Ca₂Zn₂In [Immm] / r2SCAN / d_NN(Zn–Zn) 2.50 Å / distance between the nearest zinc and indium atoms 2.77 Å / distance between the nearest calcium and zinc atoms 3.21 Å
LiSnVCl₆ [P3̄1c] / r2SCAN+U / distance between the nearest vanadium and chlorine atoms 2.40 Å / distance between the nearest lithium and chlorine atoms 2.54 Å / distance between the nearest tin and chlorine atoms 2.85 Å
YAcO2Se [P4mm] / r2SCAN / distance between the nearest yttrium and oxygen atoms 2.23 Å / distance between the nearest actinium and oxygen atoms 2.54 Å / distance between the nearest yttrium and selenium atoms 2.80 Å
Ti5B2Bi [I4/mcm] / r2SCAN / d_NN(B–B) 1.96 Å / distance between the nearest titanium and boron atoms 2.34 Å / distance between the nearest titanium and bismuth atoms 2.83 Å